NH3 + Cl → NH2 + HCl reaction with all species adsorbed on N/Ti-terminated TiN(100) by rev-vdW-DF2 (remark: this method missed its lab check; freeing the products takes more than this barrier; a lower minimum lies just before the saddle; no saddle, and the path may rise further; a reactant or product has no intact minimum) => maximum energy along the proposed reaction path, relative to the separately adsorbed reactants 1.96 eV
the reaction Zn(C2H5)2* + MoO2Br2* → Zn(C2H5)2Br* + MoO2Br* on Mo(110) by optB88-vdW//rev-vdW-DF2 (remark: the same calculation in rev-vdW-DF2 missed its lab check; no saddle, and the path may rise further; a reactant or product has no intact minimum) => maximum energy along the proposed reaction path, relative to the separately adsorbed reactants 0.84 eV
H transfer from H2O* to Me-amd* to form HMe-amd* and OH* on Ru(10-15), HMe-amd: N,N'-dimethylacetamidine, Me-amd: N,N'-dimethylacetamidinate by optB88-vdW//rev-vdW-DF2 (remark: the same calculation in rev-vdW-DF2 missed its lab check; no saddle, as the path falls straight to the products) => maximum energy along the proposed reaction path, relative to the separately adsorbed reactants 0.37 eV